compound & space group & case & method & half the trace of the surface stress tensor (tensile positive) [N/m] \\
\hline
TiW(010) slab & Pmmn & TiW termination above TiW & r2SCAN & 1.5 \\
AlLa$_9$Sn$_2$(101) slab & P4/mmm & half a layer of La termination above LaSn, 2 La and LaAl & r2SCAN & 1.1 \\
C26H28CdN4O8 & P-1 & (10-1) surface, ending in H (out of HO) over H (out of CH3), C, CH, C (out of CH), H (out of CH), C, CH2 (out of CH3), O, H, CH, O (out of HO) and CH4N & r²SCAN+rVV10 & 0.1 \\
cubic Laves phase Ir$_2$La(100) slab & - & half a layer of La termination above 2 Ir & r2SCAN & 1.7 \\
FLaS(001) slab & P4/nmm & S termination above La & r2SCAN & 2.6 \\
Ir$_3$Si$_4$(001) slab & Pnma & Ir termination above Si and IrSi & r2SCAN & 1.0 \\
NScTi$_2$(110) slab & Cmmm & half a layer of Sc termination above Ti & r2SCAN & 0.8 \\
Ca$_2$GePd$_2$(100) slab & Fdd2 & half a layer of Ge termination above CaPd & r2SCAN & 1.3 \\
cubic EuF$_2$(100) slab & - & half a layer of Eu termination above 2 F & r2SCAN & 0.2 \\
PrRhSi$_2$(110) slab & Cmcm & Pr termination above Si & r2SCAN & 1.7 \\
B$_6$La(110) slab & Pm-3m & half a layer of LaB$_2$ termination above 2 B & r2SCAN & 0.9 \\
Se$_4$Sn$_5$Te(110) slab & I4 & half a layer of SnTe termination above SnSe & r²SCAN+rVV10 & 0.1 \\
KAlTe2 & I4/mcm & (101) surface, ending in Te over KAl & r²SCAN+rVV10 & 0.1 \\
Au2P3 & C2/m & (010) surface, ending in half a plane of P over Au & r2SCAN & 1.5 \\
GaGd(110) slab & Cmcm & Gd termination above Ga & r2SCAN & 0.1 \\
CaPtGa2 & Cmcm & (021) surface, ending in Ca over Ga & r2SCAN & 0.9 \\
GeSc$_6$Se$_2$Te$_3$(010) slab & C2/m & Sc$_2$TeSe termination above Sc$_2$GeTe & r2SCAN & 1.1 \\
CrP$_4$(13-1) slab & C2/c & P termination above 2 P & r2SCAN & 0.5 \\
CuIr$_2$O$_6$(001) slab & P4$_2$/mnm & half a layer of CuO$_2$ termination above IrO$_2$ & r2SCAN & 0.7 \\
wurtzite-stannite CdCu$_2$Se$_4$Si(120) slab & - & CuSe termination above CdSe and Se & r2SCAN & 0.0 \\
Al$_2$OSi(101) slab & I-42d & half a layer of Al termination above O & r2SCAN & 1.9 \\
Se$_4$Ti$_5$(310) slab & I4/m & Se termination above Ti, Se and Ti & r2SCAN & -0.4 \\
Ba$_6$Ga$_2$O(010) slab & P2$_1$/c & Ba termination above Ba and Ga & r2SCAN & 0.5 \\
CaPb3 & Pm-3m & (110) surface, ending in half a plane of Pb over CaPb & r2SCAN & 0.6 \\
Hf2Ta2C3 & C2/m & (100) surface, ending in half a plane of C over HfTa & r2SCAN & 2.4 \\
Ir$_3$Mg$_3$Si$_8$(110) slab & F-43m & MgSi$_2$ termination above 2 Ir and 4 Si & r2SCAN & 0.4 \\
AlI$_4$Na(010) slab & Pnma & half a layer of I termination above NaAlI$_2$ & r²SCAN+rVV10 & 0.0 \\
B$_4$LaOs$_4$(100) slab & P4$_2$/n & half a layer of La termination above Os & r2SCAN & 0.5 \\
cubic Rb$_2$Se(111) slab & - & Rb termination above Se & r²SCAN+rVV10 & 0.4 \\
O$_5$Ti$_2$Y(021) slab & Pmmn & O (out of TiO) termination above O, Ti (out of TiO) and O & r2SCAN & 0.3 \\
Ba$_3$O$_9$TiWZn(10-10) slab & P6$_3$mc & half a layer of Ba$_2$Zn$_2$ termination above O & r2SCAN & -0.2 \\
CsCl-type PdZr(100) slab & - & half a layer of Pd termination above Zr & r2SCAN & 1.3 \\